DFT results

Calculations on a (210)-oriented B1 CsF surface (half a layer of CsF termination above CsF, from the bulk band edges) with DFT-r2SCAN yield an ionization energy of 5.7 eV.
With r²SCAN+rVV10, we obtain for a (100)-oriented surface of orthorhombic RhBi3 intermetallic (space group Pnma) (Bi termination above RhBi) an outward displacement of the outermost Bi atoms relative to the slab centre of 0.12 angstrom.
Calculations on tetragonal gadolinium telluride (GdTe2) (space group P4/nmm) with r²SCAN+rVV10 yield a density of states at the Fermi level with spin-orbit coupling of 0.21 per eV per atom.
With DFT-HSE06, we obtain for the (Ta_Hf–La_Zr) defect complex in monoclinic hafnium zirconium oxide (HfZrO4) (space group Pc) (alloy in an ordered configuration) (remark: some electrons of La_Zr–Ta_Hf(-4) may be the host's own) a metastable (4−/3−) level relative to the valence band maximum of 5.14 eV and a metastable (4−/3−) level's depth below the conduction band minimum of 0.44 eV.